Calculated properties

With GGA-PBE, we obtain for rhombohedral PdLiAl4 in R-3m, #166 (at 7.5 GPa) an a-axis lattice constant of 4.107 angstrom, a length of lattice vector c of 19.89 angstrom, a volumetric mass density of 3.794 g/cm³, a mean nearest-neighbor separation of 2.493 angstrom and a ⟨d⟩ from the Li site to its 8 NNs of 2.495 angstrom.

Calculations on PbSbAsO6 in P-31c with LDA yield a hole effective mass (harmonic mean over directions) of 0.638 m₀.

Calculations on SiGe in I212121 with Tersoff (force field) yield an atomic volume of 21.3 Å³/atom.

As measured, Fe (Im-3m) has a shear modulus of 82 GPa (α bcc), a Young's modulus of 211.4 GPa (293 K, soft) and a C11 of 230 GPa (α, single crystal, 298 K). With GGA-PBEsol, we obtain for bcc Fe in Im-3m a density of states within about 0.2 eV of the Fermi energy of 0.938 states/eV per atom, an avg. Fermi velocity vF of 4.179 10⁵ m/s, a spin polarization near the Fermi level of 45.52 %, a Hill shear modulus of 106.2 GPa, a Hill Young's modulus EH of 275.9 GPa and an elastic stiffness coefficient c11 of 331.8 GPa.